Formula, Symmetry, Case, Method, Result
rhombohedral Cu3MoTi3, "R3m, rhombohedral", at 1.5 GPa, r²SCAN, density of states within about 0.2 eV of the Fermi energy 0.839 states/eV per atom
orthorhombic Br3F, "Cmc21, orthorhombic", at 4 GPa, sX-LDA, calculated energy band gap 2.08 eV
tetragonal Pd5CrTe, "P4/mmm, tetragonal", at 4 GPa, HSE, maximum atom-resolved spin moment 3.801 μB
hexagonal Zr2Te, "P63/mmc, hexagonal", on the lattice of Ti2Te, HSE, K0 207 GPa